Simulation summary

Formula, Symmetry, Case, Theory, Result
V₃Se₄, C2/m, FM, LAK, density of states within about 0.4 eV of the Fermi level 0.388 states/eV per atom; spin polarisation near the Fermi level 34.14 %; largest spin moment on one atom 1.995 μB
Co₃Al₄, C2/m, -, DFT-PBE, volume 14.1 Å³/atom